First-principles data

Calculations on Fe$_{Ru}$ in tetragonal TaRuPd$_2$ [P4/mmm] (site fraction 1/8) with r2SCAN (remark: doubtful) yield an energy of substitution of 0.18 eV. Calculations on Si$_{Ti}$ in n = 2 Ruddlesden–Popper Sr$_3$Ti$_2$O$_7$ (site fraction 1/8) with r2SCAN+D3(BJ)-ATM yield an energy of substitution of 1.90 eV. With PBEsol, we obtain for Cu$_{Au}$ in cubic Pt$_3$Au [Pm-3m] (site fraction 1/8) an energy of substitution of -0.60 eV. Calculations on Cl$_{I}$ (4-fold site) in monoclinic europous iodide (site fraction 1/16) with r2SCAN yield an energy of substitution of -0.88 eV. With r2SCAN+SOC, we obtain for Hf incorporated on the Sc sublattice (Hf_Sc) in Pt2RhSc [P4/mmm] (1/8 substitution) (remark: doubtful: it includes the strain energy of another functional's geometry) an energy of substitution of -0.39 eV. Calculations on Zr$_{Nb}$ in trigonal TaNbN [P-3m1] (site fraction 1/8) with PET-OMat-S (machine-learned potential) yield an energy of substitution of -0.76 eV. Calculations on In$_{Ti}$ in wurtzite-derived zinc titanium nitride (site fraction 1/8) with LDA (remark: doubtful: it includes the strain energy of another functional's geometry) yield an energy of substitution of 5.49 eV. Calculations on Ta substituting for Hf (6-fold site) in Hf10VSnSb4 [C2] (1 in 20) with PET-MAD-S 1.6 (machine-learned potential) yield an energy of substitution of 0.45 eV. With r2SCAN, we obtain for Zn$_{As}$ (next to 2 Hf and 4 La) in tetragonal La$_4$HfAs$_5$ [I4] (site fraction 1/15) an energy of substitution of 3.28 eV. With HSE06, we obtain for Ni substituting for Rh in Rh2Pd [I4/mmm] (1 in 18) (remark: doubtful: the cells may be in different spin or electronic states, so their differences needn't come from the stated change) an energy of substitution of -2.87 eV. With HSE06, we obtain for As substituting for N (site 1 of 4) in ScIn7N8 [C2/m] (1 in 16) an energy of substitution of 3.01 eV. Calculations on Fe substituting for Pt in PtPd6Ag [P4/mmm] (1 in 4) with PBEsol yield an energy of substitution of -0.52 eV. With PBEsol, we obtain for Co$_{Cr}$ in tetragonal CrPt$_5$P [P4/mmm] (site fraction 1/4) an energy of substitution of 0.92 eV. With SevenNet-l3i5 (machine-learned potential), we obtain for S$_{F}$ in tetragonal BaMgBiF [P4/nmm] (site fraction 1/8) an energy of substitution of 2.86 eV. Calculations on S$_{O}$ in tetragonal SrLu$_2$O$_4$ (strontium lutetium oxide) [I4$_1$/amd] (site fraction 1/16) with r2SCAN yield an energy of substitution of 2.70 eV. Calculations on C substituting for O in magnetite (Fe3O4) [Fd-3m] (1 in 16) with r2SCAN yield an energy of substitution of 5.29 eV. With LDA, we obtain for Pt$_{Ag}$ in tetragonal PdAu$_4$Ag$_4$ [I4/mmm] (site fraction 1/12) (remark: doubtful: it includes the strain energy of another functional's geometry) an energy of substitution of 0.18 eV. Calculations on Sb$_{Se}$ (next to 3 Cu and 1 Ta) in tetragonal Cu$_6$TaNbSe$_8$ [I-4m2] (site fraction 1/16) with r2SCAN+D3(BJ) (remark: doubtful: it includes the strain energy of another functional's geometry) yield an energy of substitution of 2.12 eV. With BEEF-vdW, we obtain for Ga$_{Fe}$ in tetragonal FeCo$_2$Ni [P4/mmm] (site fraction 1/8) (remark: doubtful: it includes the strain energy of another functional's geometry) an energy of substitution of -0.31 eV. Calculations on Ge substituting for O (site 7 of 9) in Ba2V3O9 [P21] (1 in 18) with optB86b-vdW (remark: doubtful: it includes the strain energy of another functional's geometry) yield an energy of substitution of 5.99 eV. Calculations on Cl substituting for S (site 1 of 6) in Cd7HgS6Te2 [P3m1] (1 in 18) with r2SCAN yield an energy of substitution of 0.47 eV. Calculations on Hg on the Sc site (site 1 of 4) in TiHfSc4O10 [Cm, monoclinic] (1 out of 12) with PBEsol yield an energy of substitution of 10.31 eV. With PBEsol, we obtain for Zr$_{Sr}$ in tetragonal Ba$_4$SrCa$_3$ [P4/mmm] (site fraction 1/4) an energy of substitution of 2.09 eV. Calculations on Sn$_{Sb}$ (site 3 of 3) in monoclinic Ga$_2$AlAsSb$_2$ [P2] (site fraction 1/8) with LDA (remark: doubtful: it includes the strain energy of another functional's geometry) yield an energy of substitution of 0.62 eV.